| crystal | space group | case | theory | remark | result |
|---|---|---|---|---|---|
| Mg2SiO4 | Fd-3m, #227 | Cu incorporated on the Si sublattice, 1 of 8 replaced | mBEEF | doubtful: it includes the strain energy of another functional's geometry | substitution energy 9.9 eV |
| VMo2 | Cmcm | (010) surface, 19.5 Å film | HSE06 | - | calculated band gap 0.0 eV |
| Hf4SiN3 | P6_3/mmc, #194 | O incorporated on the N sublattice (site 1 of 2), 1 of 18 replaced | r²SCAN | doubtful: the k-mesh, or the interpolation on it, may be too coarse | density of states within about 0.4 eV of the Fermi level 0.359 states/eV per atom |
| CoPt2Ni | Pmm2, #25 | (110) face, 4.3 Å thick film | HSE06 | - | calculated band gap 0.0 eV |
| CrAuF6 | R-3, #148 | Ni incorporated on the Cr sublattice, 1 of 4 replaced | HSE06 | - | calculated widest gap near the Fermi level 0.271 eV; calculated gap between filled and empty levels 0.000 eV; net spin moment of the cell 8 μB; largest spin moment on one atom 2.220 μB |
| Zr3Ti3SiAs2 | P-62m, #189 | (10-10) face, 6.0 Å thick film | r2SCAN+SOC | - | density of states within about 0.2 eV of the Fermi level 1.126 states/eV per atom |
| ZrTi3Pt4Si4 | Pm | neutral Ti vacancy (site 1 of 3), 24-atom cell | r²SCAN | - | density of states within about 0.4 eV of the Fermi level 0.489 states/eV per atom |
| BeCd3Te4 | I-42m, #121 | (100) face, 6.3 Å thick film | WC | - | calculated smallest direct gap 0.648 eV |